[BEEF-vdW] monoclinic Al2GaInSb3As (space group Cm, monoclinic): G_VRH = 27.45 GPa, Young's modulus (Voigt–Reuss–Hill average) = 68.75 GPa, ν_VRH = 0.252, empirical Vickers hardness estimate = 4.146 GPa, longitudinal acoustic velocity (polycrystalline average) = 4.215 km/s
[PET-MAD-S 1.6 (machine-learned potential)] tetragonal TaLi2CsS4 (space group I-42m, tetragonal): G_VRH = 9.33 GPa, Young's modulus (Voigt–Reuss–Hill average) = 24.99 GPa, stiffness matrix element C11 = 41.76 GPa, stiffness matrix element C12 = 28.29 GPa, stiffness matrix element C13 = 15.02 GPa, stiffness matrix element C33 = 36.93 GPa